DFT results

According to RPBE on rescaled rev-vdW-DF2 geometries, outward S diffusion at the Si-terminated (112) surface of tetragonal WSi2 (1.2 S atoms/nm², from the lowest-energy site at a depth of 2.15–4.3 Å to the lowest-energy site within 2.15 Å below the surface) (remark: not checked against measurements; metastable, as a structure with a displaced host atom lies over 1 eV lower; a lower route may have been missed; the saddle leads to a state with a displaced host atom; not the effective barrier, as the route passes a lower minimum that would trap the atom) has a saddle-point energy relative to the initial site, ZPE not included of 0.58 eV.